Simulation summary

Calculations on rubidium germanium trichloride (space group P2₁/m) with r2SCAN+rVV10 yield a Rb 4p PDOS per atom integrated over occupied states of 6.0, a centroid of the occupied Rb 4p PDOS (E_VBM = 0) of -9.15 eV, a Ge 4s PDOS per atom integrated over occupied states of 1.8, a centroid of the occupied Ge 4s PDOS (E_VBM = 0) of -5.29 eV, a Ge 4p PDOS per atom integrated over occupied states of 1.8 and a Cl 3p PDOS per atom integrated over occupied states of 5.5.
Calculations on Sr₂UNpN₆ (space group C2/m) with r2SCAN meta-GGA yield a V_zz(Sr) of -2.17 ×10²¹ V/m², a Sr quadrupolar asymmetry parameter η_Q of 0.12, an absolute value of the nuclear quadrupole coupling constant of strontium of 16.0 MHz and a highest Sr NQR frequency of 2.67 MHz.
Calculations on TmAc₃P₂N₆ (space group P3̄m1) with r2SCAN meta-GGA yield an effective mass of electrons of 0.69 mₑ.
Calculations on Ba₂PrRuO₆ (space group Fm3̄m) with r2SCAN meta-GGA yield a θ_CW without 4f moments of -248 K.
With r2SCAN meta-GGA, we obtain for YPdZn (space group C2/m) a computed E_gap of 0.00 eV.
With r2SCAN meta-GGA, we obtain for Y₂PdPt₃Ga₄ (space group P4̄m2) a maximum ρλ over the transport axes of 40.7 ×10⁻¹⁶ Ω m².
With r2SCAN meta-GGA, we obtain for Ti₆AgSn (space group P6̄m2) a formation energy from the elements of -0.12 eV/atom.
Calculations on RbFeCoP₂ (space group I4̄m2) with HSE06 hybrid DFT yield a computed E_gap of 0.00 eV.
With HSE06 hybrid DFT, we obtain for YPdAs (space group P6̄2m) a computed E_gap of 0.00 eV.
Calculations on Ca₄BiNTe (space group Cmcm) with r2SCAN+rVV10 yield a formation energy from the elements of -1.42 eV/atom.
With r2SCAN meta-GGA, we obtain for Sr₃H₅Br (space group Cmcm) a formation energy from the elements of -0.96 eV/atom.
Calculations on Rb₄OF₂ (space group Pbam) with HSE06 hybrid DFT yield a computed min. direct gap of 3.09 eV and a computed fundamental gap including spin–orbit effects of 2.96 eV.